wurtzite aluminum nitride, Sr at the Al position (Sr_Al), charge +1, spin 1, about Cs symmetry, nucleus: Al with 4 N at 1.85 to 1.90 Å, 1.9 Å from the atom with the most spin, mean of 4 alike
functional: DD-PBE0 on HSE06 geometries
quadrupole coupling eQVzz/h of ²⁷Al: 6.54 MHz
net spin on the atom (in its Voronoi cell): -0.005 electrons